| Formula | Space group | Case | Theory | Remark | Total energy with respect to the Cmmm structure [meV per atom] |
|---|---|---|---|---|---|
| BiTaO4 | I41/amd | - | PBE | - | -21.26 |
| tantalum pentoxide | Cmmm, No. 65 | relaxed from P2/m | PBE | doubtful: it includes the strain energy of another functional's geometry | -0.05 |